First-principles data

Crystal	Theory	E_c(GaAs0.375P0.625) - E_c(GaP) [eV]	E_v(GaP) - E_v(GaAs0.375P0.625) [eV]	Calculated bandgap of GaP [eV]	Calculated bandgap of GaAs0.375P0.625 [eV]
GaP/GaAs0.375P0.625 (substrate: Al0.5Ga0.5P(001))	HSE06 with spin–orbit coupling	0.0297	-0.292	2.18	1.92